Calculated properties

At the r²SCAN+rVV10 level, a surface O atom (bonded to Hf, and to W of the adsorbate; 0.1 Å above the adsorbate-free surface's top heavy atom) beside reacted WCl6 (split into Cl5W (on Hf and O) and Cl (on Hf)) on amorphous HfO2 with 6.7 OH per nm² (coverage 0.84 per nm²) (remark: one small patch, and a learned potential made the glass; other products may be lower) shows a bond distance R(O–Hf) of 2.22 Å and a bond length between surface O and adsorbate W of 1.75 Å.